Simulation summary

* PdAuSn6Bi2 in P2, (001) surface plane, 17.6 Å slab: PBEsol mean distance to the nearest neighbour 2.809 Å, distance between the film's outermost nuclei 14.78 Å, shortest distance between two atoms 2.728 Å